## single-layer SnS with the SnS structure, at -1% biaxial strain, in a form with the polar displacement turned along the zigzag axis, on the polar form's lattice
r2SCAN results
remark: not checked against measurements
energy relative to the polar phase: 188.72 meV per 4-atom cell

## monolayer GeS in the SnS structure, in a form with no polar shift, on the polar form's lattice
r2SCAN+rVV10 results
remark: not checked against measurements
energy relative to the polar phase: 871.50 meV per 4-atom cell

## monolayer GeSe in the SnS structure, paraelectric structure with the lattice parameters of the polar phase, at a biaxial strain of +1%
PBEsol results
remark: not checked against measurements
energy relative to the polar phase: 45.46 meV per 4-atom cell